First-principles data

According to PBEsol, InCuBe₂S₄ in I-42m has an electron effective mass of 0.26 m0.
According to TM, NbLi₃S₃Te in R3m (remark: doubtful: the cell isn't fully relaxed) has a theoretical band gap of 2.30 eV.
At the r²SCAN level, TiAg₂S₃ in Cmc2₁ shows an E_f of -0.80 eV atom⁻¹.
At the SevenNet-0 (machine-learned potential) level, MoCu3 in Pmmn shows a lowest zone-center optical phonon frequency (negative if imaginary) of 72.83 cm-1.
According to PBEsol, B11 AuTi has an E_f of -0.47 eV atom⁻¹.
At the PBEsol level, SnCdCu₂S₂Se₂ in Fmm2 shows an E_f of -0.39 eV atom⁻¹.
At the r²SCAN level, WV₂Si₆ in C222 shows an electronic density of states near the Fermi level (within about 0.2 eV) of 0.434 states/eV per atom.
According to SevenNet-l3i5 (machine-learned potential), Sb3Se2 in R-3m (-1.2% biaxial strain in the (0001) plane) (remark: without LO-TO splitting) has an ω_max(Γ) of 164 cm-1.
At the r²SCAN level, Ir4Ni in R-3m (-3% biaxial strain in the (0001) plane) shows a unit cell dimension a of 2.618 Å, a c of 32.87 Å, a ρ_calc of 21.13 g/cm³, a ⟨d_NN⟩ of 2.590 Å, a d_min(Ir–first shell) of 2.571 Å and a longest Ir bond length in the first coordination shell of 2.728 Å.
According to LDA, Ti2N2O in I4/mmm (remark: doubtful) has a hole conductivity effective mass (directional harmonic mean) of 0.506 m0.
At the r²SCAN level, chalcopyrite AlCuS₂ in I-42d (uniaxial strain ε = +2% along [001]) shows a lowest zone-center optical phonon frequency (negative if imaginary) of 83.56 cm-1, an average high-frequency dielectric constant of 6.008, a directionally averaged long-wavelength refractive index of 2.451 and an optical anisotropy Δn (n_e − n_o) of 0.005. Measurements on unstrained AlCuS2 (chalcopyrite, I-42d) find a refractive index of 2.4.
At the PBEsol level, Al₈Zr₃Y in P3m1 shows an E_f of -0.53 eV atom⁻¹.
At the PBEsol level, HfPSe in Immm shows a theoretical band gap of 0.00 eV.
According to r²SCAN, Mg₄CsPAs₂ in P4/mmm (-2% (100) biaxial strain) has a lowest zone-center optical phonon frequency (negative if imaginary) of 48.57 cm-1, an average high-frequency dielectric constant of 6.342 and a directionally averaged long-wavelength refractive index of 2.518.
At the PET-OMat-S (machine-learned potential) level, ordered Cd₀.₂Zn₀.₈S in R3m shows a lowest zone-center optical phonon frequency (negative if imaginary) of 40.19 cm-1.
At the r2SCAN+D3(BJ) level, In₂S₂BrI in Pmm2 (remark: doubtful) shows an electron effective mass of 0.80 m0.
At the rVV10 level, H₂HgNCl in Pmma (uniaxial strain ε = +1% along [010]) shows a lowest zone-center optical phonon frequency (negative if imaginary) of 41.95 cm-1.
At the r²SCAN level, Sn₃Ga₂Ba in P6/mmm shows a theoretical band gap of 0.00 eV.
At the r²SCAN level, GaIn₄AsP₄ in R3m shows a cell volume per atom of 25.2 Å³/atom.
At the PBEsol level, InPd in P2₁3 shows a theoretical band gap of 0.00 eV. Experimentally, InPd (B2, Pm-3m) has a band gap of 0 eV (a metal, no gap).
According to PBEsol, Ir4Mg4AlB in C2/m has an electronic density of states near the Fermi level (within about 0.2 eV) of 0.348 states/eV per atom, a G_VRH of 55.50 GPa, a modulus of elasticity (Hill average) of 146.7 GPa, a VRH Poisson's ratio of 0.322, a longitudinal sound velocity v_l (polycrystalline) of 4.687 km s⁻¹ and a transverse sound velocity v_t of the polycrystalline aggregate of 2.402 km s⁻¹.
According to AM05, quaternary Heusler SnNiCoMn (-1% (001) biaxial strain) has a cell volume per atom of 13.1 Å³/atom.
At the HSE06+D3(BJ) level, Hf₂SSe₂Te in P3m1 shows a cell volume per atom of 24.2 Å³/atom.
At the PBEsol level, FrK2F3 in P-3m1 shows a theoretical band gap of 5.25 eV.
At the AM05 level, Co₄PdPt in F-43m shows a cell volume per atom of 11.9 Å³/atom.
At the r²SCAN level, ordered ZnTe₀.₂₅Se₀.₇₅ in P-43m shows a ρ_calc of 5.382 g/cm³, a ⟨d_NN⟩ of 2.489 Å, a unit cell dimension a of 5.781 Å, a mean interatomic distance between tellurium and its 4 nearest neighbouring atoms of 2.592 Å and a mean interatomic distance between selenium and its 4 nearest neighbouring atoms of 2.475 Å.
According to r²SCAN, Ta₂Zr₂SiGe in Imma (+2% (001) biaxial strain) has a longest Zr bond length in the first coordination shell of 2.873 Å and a strain along the (001) plane normal of -0.953 %.
At the HSE06 level, CuAg₂SbTe₄ in I-42m shows a cell volume per atom of 31.6 Å³/atom.
At the HSE06 level, CdHgZn2Te2Se2 in Cm shows an E_f of -0.59 eV atom⁻¹.
At the HSE06 level, Sr₃Ca₂BaF₆ in C2/m shows a cell volume per atom of 24.6 Å³/atom.
According to PBEsol, Hg₃Cd₃Se₂Te₄ in Cm (uniaxial strain ε = -1.2% along [010]) has a lowest zone-center optical phonon frequency (negative if imaginary) of 19.39 cm-1.
According to LDA, Cr₃VB₂ in Fmm2 (uniaxial strain ε = +0.8% along [001]) has an electronic density of states near the Fermi level (within about 0.2 eV) of 0.823 states/eV per atom, a total energy per atom referenced to zero strain of 0.845 meV atom⁻¹ and a uniaxial stress (+ tensile, − compressive) of 3.642 GPa.